Computed values

In2O3 (amorphous), O atom (bonded to 4 In; 3.52 Å from the defect) at an O vacancy (charge 0; the missing O was bonded to 4 In; nearest metals In at 2.0 Å, In at 2.0 Å, In at 2.4 Å, In at 2.7 Å and In at 4.0 Å); r2SCAN (remark: not checked against measurements; a learned potential made the glass; it may ionize in a larger cell; with the core hole its sign may differ); O 1s binding energy shift without final-state effects, relative to the O average in the defect-free film: 0.26 eV; initial-state O 1s core-level binding energy shift relative to the same atom in the defect-free structure: -0.11 eV
Mo self-diffusion along the Σ13 (431)[-111] symmetric tilt grain boundary in bcc Mo; r2SCAN (remark: this method missed its lab check); V_Mo formation energy: 1.79 eV; Mo self-interstitial formation energy: 2.23 eV
c-Si, Al_Si-B_Si, q = -1, S = 1/2, approximately C_3v symmetry; DD-PBE0 on HSE06 geometries (remark: probably depends on the cell's size); summed spin population Σρ(Al): 0.08 electrons; summed spin population Σρ(B): 0.18 electrons; summed spin population Σρ(Si): 0.74 electrons
formation of the SnCl(OH)⁺/Cl⁻ ion pair in electron collisions with free SnCl2(OH) molecules; B2GP-PLYP-D3(BJ)//ωB97X-D3(BJ) (remark: not checked against measurements); thermodynamic threshold (T = 0 K): 7.96 eV
fragmentation of surface-bound SiCl3N(CH3)2 into surface-bound N(CH3)2 and SiCl3 on the Si-terminated (021) plane of C49-type TiSi2 (a shortest, b longest); harmonic transition-state theory on optB88-vdW//rev-vdW-DF2 (remark: the same calculation in rev-vdW-DF2 missed its lab check on barriers; only an estimate, as no saddle converged); log10 of the forward rate coefficient in s⁻¹ at 200 °C: -5.1; log10 of the forward rate coefficient in s⁻¹ at 300 °C: -2.0; log10 of the forward rate coefficient in s⁻¹ at 400 °C: 0.2; log10 of the site-normalized backward rate constant in s⁻¹ at unit coverages, 300 °C: -7.7; log10 of the reaction probability per gas-surface collision at 300 °C: -13.1
gaseous [CuI]2; PBE0-D3(BJ); dipole moment μ: 0.01 D; E_HOMO: -6.96 eV; calculated HOMO-LUMO energy gap: 5.10 eV; ZPVE: 5.4 kJ mol⁻¹; entropy at 298 K and standard pressure: 368 J/(mol K); strongest IR band position (harmonic): 221 1/cm
non-crystalline In–Ga–Zn oxide with [In]:[Ga]:[Zn] = 3:1:2, O atom (bonded to 1 In, 1 Ga and 1 Zn; 1.64 Å from the defect) at interstitial H (charge +1; as a hydroxyl; nearest metals Ga at 2.4 Å, In at 2.6 Å, In at 2.6 Å, Zn at 2.7 Å and In at 2.8 Å); LAK on r2SCAN geometries (remark: such values missed their lab check; a learned potential made the glass); ¹⁷O quadrupole coupling constant (C_Q): 4.03 MHz
gaseous Ge(NMe2)4, name: tetrakis(dimethylamino)germane; binary-encounter-Bethe (BEB) theory on Hartree-Fock orbitals with an ωB97M-V threshold (remark: not checked against measurements); ionization rate constant Kiz for Maxwellian electrons at Te = 2 eV: 1.3e-15 m³/s; ionization rate constant Kiz for Maxwellian electrons at Te = 3 eV: 7.8e-15 m³/s; ionization rate constant Kiz for Maxwellian electrons at Te = 5 eV: 4.5e-14 m³/s; ionization rate constant Kiz for Maxwellian electrons at Te = 10 eV: 2.3e-13 m³/s
N-doped Pca2₁ HfO2 with N substituting on 3.12% of the anion sublattice and compensating O vacancies on 1.56% of O sites, zero stress, Hf32O61N2 supercell, homogeneous polarization switching via the tetragonal phase; r2SCAN (remark: not checked against measurements); activation barrier for ferroelectric switching: 71.8 meV per formula unit; ΔE(reversed − initial), same dopant site occupancy: 13.9 meV per formula unit; Ps along c (ΔP/2): 48.4 μC/cm²
β-Si3N4, C_Si-O_i, charge -1, spin 1/2, about C1 symmetry, nucleus: N with 2 Si at 1.71 Å, with the most spin; DD-PBE0 on HSE06 geometries (remark: this charge is never the stable one); ¹⁴N Fermi contact hyperfine constant: 24.7 MHz; ¹⁴N anisotropic hyperfine constant b (A∥ = a + 2b): 37.3 MHz; CQ(¹⁴N): 5.39 MHz; Voronoi atomic spin population ρ: 0.788 electrons
the gas-phase dissociation TiCl3(NSi2H6)⁻ → TiCl3 + NSi2H6⁻; ωB97M-V//ωB97X-D3(BJ) (remark: not checked against measurements); energy of dissociation at 0 K: 3.34 eV
tetragonal Ta (No. 136), Ru_i migration; PBEsol on r2SCAN geometries (remark: not checked against measurements; activation energies built on it missed their lab check); Em along [001]: 1.27 eV; migration energy for three-dimensional diffusion: 1.35 eV
bare Ru(0001) surface, N atom (in C6H14N; bonded to 2 C, and to Ru of the surface) of the adsorbed product of the step SiH3(NiPr2) → SiH3* + NiPr2*, adsorbed at an areal density of 0.99/nm²; r2SCAN ΔSCF on r2SCAN+rVV10 geometries (remark: its lab check passed, but had no case like this; the product may have lower forms); nitrogen 1s electron binding energy below the Fermi level after calibration against a single experimental peak: 397.15 eV
amorphous SiBCN (hydrogen content 8 at.%, cell composition Si28B24N54C8H10), reaction Si-N + H2O → Si-OH + H-N of one molecule with one Si-N bond, for a single Si–N bond of 1.72 Å chosen as representative, the attacked Si having 3 N and 1 C nearest neighbours and the leaving N having 1 B and 2 Si, at 108° and 117° to the bond; PBE0-D3(BJ) on r2SCAN+rVV10 geometries (remark: barely checked against measurements; the glass is a bond-switching model; other bonds change too; this glass's gap and easiest reactions may be those of defects; probably about 0.2 eV too low, to judge by coupled cluster on molecules; includes the molecule's move from another atom, where it may react more easily; the attacked bond doesn't fully break); activation energy relative to the molecule's lowest-energy state next to the bond: 1.43 eV
wurtzite-structure AlN containing 25 at.% calcium and 25 at.% hafnium relative to total cations, no applied stress, one SQS realization with cell contents Al24Ca12Hf12N48; HSE06 (remark: the same calculation in r2SCAN+rVV10 missed its lab check); high-frequency relative permittivity ε∞ perpendicular to c: 4.90; optical dielectric constant along the c-axis: 5.10
gas-phase dissociation HfCp(NH2) → HfCp + NH2; B2GP-PLYP-D3(BJ)//ωB97X-D3(BJ) (remark: not checked against measurements; spin-contaminated); bond cleavage energy at 0 K: 4.53 eV
low-cristobalite SiO2(101) (single-silanol coverage: 4.9 nm⁻²), band of the bend of OH bonded to Hf (2 modes per cell) at the reacting site after the step Hf-O-H* + SiH3(NiPr2) → Hf-O-SiH3* + HNiPr2 (earlier: HfCl4 binds at O-H and loses Cl as HCl, then H2O replaces the grafted group's Cl with OH, releasing HCl (three times)), in-plane cell area of 1.6 nm²; PBEsol (remark: not checked against measurements; the product may have lower forms; less sure, as it couples to atoms that were held); out-of-plane IR intensity per cell: 20 km/mol
hydroxylated monoclinic ZrO2(-111) with 4.5 bridging OH nm⁻², reaction O-H* + Ru(EtCp)2 → O-Ru(EtCp)* + EtCpH (Ru(EtCp)2 = bis(ethylcyclopentadienyl)ruthenium) at a full inhibitor layer of bis(dimethylamino)dimethylsilane (bound by SiMe2(NMe2)2 + H* → SiC4H12N* + C2H7N; 2.3 per nm²), less one molecule per cell,, A = 1.33 nm² per cell; r2SCAN+rVV10 (remark: not checked against measurements); ETS relative to the separated reactants: 1.53 eV; barrier height measured from the adsorbed state: 2.71 eV; transition-state destabilization by the inhibitor (positive if raised), inhibited minus uninhibited surface at their respective best sites: 0.75 eV; reaction energy from the separated reactants to the adsorbed products: 0.66 eV; energy of the separated products relative to the separated reactants: 0.85 eV
aqueous cleavage of the B-O bond of [B(OH)2F-OSiH3]⁻ (a cluster model of borosilicate glass) by water (helped by H3PO4), microsolvated by 3 additional H2O, c(etchant) = 1 mol/L, dissociative path; ωB97M-V/SMD//B3LYP-D4 (remark: this method missed its lab check); ΔGRC relative to isolated reactants (T = 25 °C): 2.2 kJ mol⁻¹; Gibbs energy of the first transition state relative to the separated reactants (B-O breaks, 25 °C): 25.1 kJ/mol; ΔG of INT relative to isolated reactants at 25 °C (bond broken, vacated site empty): -0.8 kJ mol⁻¹; ΔG(separated reactants → transition state 2) for forming the B–O bond at 25 °C: 25.1 kJ mol⁻¹; product-complex free energy at 25 °C, referenced to the free reactants: 9.2 kJ mol⁻¹
pristine Cu(111), reaction Ru(EtCp)2 → Ru(EtCp)* + EtCp* (Ru(EtCp)2 = bis(ethylcyclopentadienyl)ruthenium) at a full inhibitor layer of butylamine (bound by BuNH2 → C4H10N* + ½ H2; 6.1 per nm²), 10 Pa gas pressure, 1.48 nm² cell; transition-state theory on r2SCAN+rVV10 (remark: not checked against measurements; a surface atom is drawn up, over an unknown barrier; from a constrained structure, not a true saddle; its electronic state is in doubt; with estimated vibrations); log10(A / s⁻¹) for the reaction from the adsorbed state at 250 °C: 13.9; log10 of the forward rate constant from the adsorbed state (s⁻¹) at 250 °C: -29.6
the gas-phase ion-pair formation e⁻ + SiF3(NH3) → SiF3⁻ + NH3⁺ + e⁻; CCSD(T)//ωB97X-D3(BJ) (remark: not checked against measurements); thermodynamic threshold (T = 0 K): 8.15 eV
a-InGaZnO4 at a low density of 5.53 g/cm³, O atom (bonded to 2 In, 1 Ga and 1 Zn; 3.56 Å from the defect) at interstitial H (charge +1; as a hydroxyl; nearest metals Ga at 2.4 Å, Ga at 2.5 Å, In at 2.7 Å, Ga at 2.8 Å and In at 3.5 Å); r2SCAN (remark: such values missed their lab check; a learned potential made the glass); ¹⁷O quadrupole coupling constant (C_Q): -2.21 MHz; electric field gradient asymmetry parameter: 0.55
OH-terminated amorphous Al2O3 (7.2 OH nm⁻²), N atom (bonded to 2 H and C, and to Al of the surface) of intact adsorbed BuNH2, adsorbed at an areal density of 0.90/nm²; HSE06 ΔSCF on r2SCAN+rVV10 geometries (remark: one small patch, and a learned potential made the glass; the surface is metastable, as it has a lower form); N 1s XPS peak position on a binding-energy scale zeroed at the adsorbate-free surface's vacuum level and calibrated with one measured line: 406.09 eV
non-crystalline In–Ga–Zn oxide with [In]:[Ga]:[Zn] = 2:2:1, O atom (bonded to 1 In, 1 Ga and 2 Zn at 1.80 to 2.31 Å), melt-quench model no. 8, without defects; LAK on r2SCAN geometries (remark: such values missed their lab check; a learned potential made the glass); ¹⁷O quadrupole coupling constant (C_Q): -3.22 MHz
vacuum-separated HfO2 (100) slab containing 8 cation planes and constructed from the tetragonal structure (space group P42/nmc), each surface loses 2 O per 37 Å² cell and gains 2 F per O lost, hkl referred to a 3.6 × 3.6 × 5.2 Å cell; PBEsol on r2SCAN+rVV10 geometries (remark: not checked against measurements); parent bulk phase energy with the monoclinic (P21/c) bulk set to zero: 134.8 meV per cation
non-crystalline In–Ga–Zn oxide with [In]:[Ga]:[Zn] = 1:2:1, O atom (bonded to 2 Ga and 1 Zn; 3.74 Å from the defect) at interstitial H (charge -1; as a hydroxyl; nearest metals Zn at 2.3 Å, Zn at 2.4 Å, Ga at 2.5 Å, In at 2.7 Å and In at 3.0 Å); r2SCAN (remark: such values missed their lab check; a learned potential made the glass; metals trap two of the electrons, and in HSE06 such forms are almost never as stable as charge +1); ¹⁷O quadrupole coupling constant (C_Q): 5.52 MHz; electric field gradient asymmetry parameter: 0.31
substitutional F on the O site in amorphous In-Ga-O (In:Ga = 1:2), O site, d(O–Ga) = 1.90, 1.90, 1.97 Å and d(O–In) = 2.54 Å in the defect-free cell; HISS (remark: a learned potential made the glass; not checked against measurements; one site in one model; includes a lasting rearrangement of the glass); (+/-) transition level below the conduction band: -0.88 eV
heavily indium-doped SiGe (F-43m, 1.5×10²¹ dopant atoms/cm³ on 6.25% of the germanium sites), ordered alloy phase, periodic dopants in the neutral charge state, undoped r2SCAN lattice vectors, spin-orbit effects omitted; TASK on r2SCAN geometries (remark: the same calculation in HSE06 missed its lab check); rigid-band m*_opt of the dopant-free host at matched hole concentration: 0.321 m_0; unscreened plasma energy of the undoped host in the rigid-band approximation at the same hole concentration: 2.51 eV
beta-Ga2O3, Ti_Ga, q = +1 defects on Ga(oct) sites at 1E20/cm³, excl. free-carrier scattering, directional avg.; HSE06 (partly with r2SCAN force constants) + T-matrix and Boltzmann transport (remark: the same calculation in r2SCAN missed its lab check on dopants that give free carriers; the defect's scattering is probably a little low; the change in the bonds probably reaches beyond the atoms calculated; probably a little high, from the phonon mesh); suppression of the phonon thermal conductivity at room temperature: 4.0 %; increase in inverse thermal conductivity at room temperature: 2.6 m K/kW
polar o-HfO2 co-doped on the cation sublattice with Sc (3.12%) and Ta (3.12%), zero stress, single Hf30ScTaO64 SQS, single domain, axis 1 ∥ long axis, axis 3 ∥ P (fluorite reference); r2SCAN (remark: not checked against measurements); elastic stiffness coefficient c44 (Voigt notation): 96 GPa; elastic stiffness coefficient c55 (Voigt notation): 92 GPa; elastic stiffness coefficient c66 (Voigt notation): 136 GPa
ferroelectric LiNbO3 (No. 161), Mo_Nb, using elemental reference phases for the atomic chemical potentials; HSE06 (remark: a hybrid suits this metal reservoir poorly; not checked against measurements); defect formation enthalpy with the Fermi energy at midgap: 2.53 eV; preferred defect charge q with the electron chemical potential at mid-gap: 1 e; defect formation energy of the +1 charge state for EF at the valence band edge: -0.08 eV; defect formation energy of the 0 charge state for EF at the valence band edge: 3.48 eV; defect formation energy of the -1 charge state for EF at the valence band edge: 7.27 eV; defect formation energy of the -2 charge state for EF at the valence band edge: 11.28 eV
bare NiSi(010), in the setting Pnma, whose b is the shortest axis, surface Si atom (bonded to 4 Ni and Si, and to C of the adsorbate; 0.2 Å above the adsorbate-free surface's top heavy atom) beside reacted AlEt3 (split into C4H10Al (on Ni) and C2H5 (on Si)), coverage 0.89 per nm²; RPBE ΔSCF on r2SCAN+rVV10 geometries (remark: its lab check passed, but had no case like this; the thin slab distorts; the surface is metastable, as it has a lower form; other products may be lower); silicon 2p3/2 electron binding energy below the Fermi level after calibration against a single experimental peak: 99.54 eV; XPS chemical shift of Si 2p3/2 from the substrate component: -0.14 eV